DFT results

1. Au2N2C2SO [Pm], (001) biaxial strain, ε = +1%: r²SCAN+D3(BJ) lowest zone-center optical phonon frequency (negative if imaginary) 38.13 1/cm
2. MgK2GeSe2S2 [C2]: GGA-PBEsol average electronic part of the relative permittivity 4.967, static refractive index n(0) averaged over directions 2.229
3. WMoO4 [Cmmm]: TPSS density of electronic states g(E) within roughly 0.2 eV on either side of the Fermi level 0.295 states/eV per atom
4. WCs2O2S2 [C2/c], (001) biaxial strain, ε = -2.25%: HSE06 calculated E_gap 3.62 eV
5. SnCo2Zr [I4/mmm]: PBEsol+DMFT calculated E_gap 0.00 eV
6. Al4Rh3W [Pmmm]: optB88-vdW density of electronic states g(E) within roughly 0.2 eV on either side of the Fermi level 0.367 states/eV per atom
7. Ti3Ru [P4/mmm]: GGA-PBEsol phonon-induced electrical resistivity parallel to the basal plane at 300 K 31.78 μΩ-cm, phonon-limited resistivity along the c axis at 300 K 49.37 μΩ-cm, electron-phonon coupling constant λ 0.814, average distance an electron travels between collisions at 300 K 2.632 nm
8. Sn3NiBa [I4mm], (001) biaxial strain, ε = +2%: PET-OMAD-S (machine-learned potential) (remark: without LO-TO splitting) maximum zone-center phonon frequency (no LO-TO splitting) 200 1/cm